DFT results

GGA-PBEsol run on Sc3AlGeO8 (#8) finished: hole effective mass (harmonic mean over directions) = 1.954 m_0, isotropic shear modulus μ (Hill approximation) = 55.84 GPa, E_VRH = 147.7 GPa, max. Γ phonon freq. (computed cell) = 729.3 cm^-1, polycrystalline Poisson's ratio ν (Hill average) = 0.322, aggregate compressional wave velocity VP = 7.190 km/s
MS-B86bl run on Pb4ZnS3Se2 (R3m) finished: formation enthalpy = -0.39 eV atom⁻¹
r²SCAN run on WOBr3 (#12), +2% uniaxial strain along [100] finished: electronic DOS in a window of about ±0.2 eV centered on the Fermi energy = 0.894 states/eV per atom
r²SCAN run on Y6WO12 (#148), +2.4% uniaxial strain along [0001], other dimensions held (remark: without LO-TO splitting) finished: highest-frequency Γ mode without LO–TO splitting = 774 cm^-1
GGA-PBEsol run on Ga3AlAs2Sb2 (#160), -1% uniaxial strain along [1-100] finished: V/N = 25.6 Å³/atom
LDA run on LiMgCuSn (#216) finished: min. optical phonon freq. at Γ (imag. as negative) = 133.8 cm^-1
MACE-MPA-0 (machine-learned potential) run on Ta2Mo3IrAl2 (#99) finished: V/N = 15.6 Å³/atom
HSE06 run on AgCuCl6 (#149) finished: V/N = 21.7 Å³/atom
PET-OMat-S (machine-learned potential) run on Mg3Zn3Y4Mn2 (I4/mmm) (remark: doubtful: the cell and its end members may not have kept one structure) finished: E_mix (ref. Mg3Y2Mn and Zn3Y2Mn, both P4/mmm) = 29.08 meV per atom
r²SCAN run on CuRh3 (I4/mmm) finished: ρ(300 K) = 12.2 uOhm cm
HISS run on Hf3Pb (#221) (remark: without LO-TO splitting) finished: highest-frequency Γ mode without LO–TO splitting = 138 cm^-1
GGA-PBEsol run on Mo3RuCN3 (Pm) (remark: without LO-TO splitting) finished: highest-frequency Γ mode without LO–TO splitting = 735 cm^-1
WC run on Fe7Pt (Im-3m), on the lattice of Fe7Ni finished: net spin moment = 2.23 μB/atom
PET-OMAD-S (machine-learned potential) run on Mg2ZnN2 (I4/mmm), +2% uniaxial strain along [100], other dimensions held finished: energy difference ΔE with respect to the unstrained lattice = 3.440 meV per atom, uniaxial normal stress (compression negative) = 4.508 GPa
r²SCAN run on Co5Pt (#65) (remark: without LO-TO splitting) finished: highest-frequency Γ mode without LO–TO splitting = 260 cm^-1
HISS run on BaIr2Sb2 (I4/mmm) finished: V/N = 24.5 Å³/atom